Calculated properties

Crystal & System & Functional & Remark & Result \\
\hline
the reaction CCHCHCC* → CHCHC* + C2* on Mo(321) & - & r2SCAN+rVV10//rev-vdW-DF2 & the same calculation in rev-vdW-DF2 missed its lab check & energy barrier for the surface reaction from the adsorbed initial state 1.18 eV \\
the reaction NH2NH* → NH2N* + H* on Ru(10-11) & - & r2SCAN+rVV10//rev-vdW-DF2 & the same calculation in rev-vdW-DF2 missed its lab check & energy barrier for the surface reaction from the adsorbed initial state 1.39 eV \\
the reaction BH3* → BH2* + H* on Ir(111) & - & rev-vdW-DF2 & this method missed its lab check; the saddle is mainly another motion than the bond's breaking; further bonds break past the saddle & energy barrier for the surface reaction from the adsorbed initial state 0.01 eV; E$_{TS}$ − E(gas-phase reactant) -2.77 eV \\
splitting of cyclo[CH$_{2}$CH$_{2}$CH$_{2}$CHCH$_{2}$CH$_{2}$CHCH] into cycloocta-1,5-diene and atomic hydrogen on rhodium (211) (all species adsorbed) & cod: 1,5-cyclooctadiene & optB88-vdW//rev-vdW-DF2 & the same calculation in rev-vdW-DF2 missed its lab check & energy barrier for the surface reaction from the adsorbed initial state 0.26 eV \\